PBEsol run on CHf4N3 [Cmmm], V_{Hf}⁰ (next to 1 C and 5 N), 32-atom cell, from the pure elements finished: defect formation enthalpy ΔH_f = 3.4 eV
LDA run on ordered GeSe0.75S0.25, nanosheet finished: mixing energy relative to isostructural GeSe and GeS sheets = 3.666 meV/atom